Calculated properties

Within r2SCAN+rVV10, Be4TeSe3 (space group I-42m) is found to have an atomic volume of 18.3 Å^3/atom.
Within r2SCAN+U, CrIrWO6 (space group No. 102) is found to have a magnetic moment of 0.00 μB per atom.
Within r2SCAN meta-GGA, NaLi2Mg2Hf4B10 (space group No. 156) is found to have an atomic volume of 12.7 Å^3/atom.
KSr2Hf2TiON5 (space group No. 129) was studied in r2SCAN meta-GGA, where its D_calc equals 6.08 g cm⁻³, its formation energy with respect to competing phases equals 34 meV/atom and its cohesive energy per atom equals 5.86 eV per atom.